Simulation summary

| Formula | Symmetry | System | Functional | Remark | Result |
|---|---|---|---|---|---|
| Mo3NbS7Se | P3m1 | neutral Nb_Mo (site 2 of 3), cell size N_atoms = 36 | rev-vdW-DF2 | doubtful | density of states N(E) averaged over approximately E_F ± 0.4 eV 0.280 states/eV per atom |
| hcp Rh | P63/mmc | (0001) surface, 8.7 Å film | DFT (LDA) | - | surface formation energy 2.68 J/m2 |
| (11-20) Y3LaO6 surface | P3m1 | t_film = 5.6 Å | DFT-r2SCAN | - | ionisation energy 4.14 eV |
| ordered GaTe0.5Se0.5 | R3m | Cd_Ga (next to 1 Ga and 3 Se), site fraction 1/14 | DFT (LDA) | doubtful: it includes the strain energy of another functional's geometry | substitution energy 0.38 eV |